DFT results

When a Ge_{C} center in cubic diamond (C) (charge-neutral) is calculated with HSE06, the interatomic separation r(Ge-C) for the 4 C atoms closest to Ge is 1.77 angstrom and the k_stretch(Ge–C) for the 4 nearest C atoms is 32.1 eV/Å².